crystal	case	theory	remark	energy of the transition state less that on the clean surface, both relative to the gas [eV]
reaction RuCp2* → Ru(Cp)* + (Cp)* on Ru(10-15) precovered with 1.8 (Cp) per nm²	periodic surface cell of 1.69 square nanometres	optB88-vdW//rev-vdW-DF2	the same calculation in rev-vdW-DF2 missed its lab check on clean surfaces' barriers; the barrier may be too high, as the path starts above the reactants' lowest state; it binds differently on the clean surface	1.67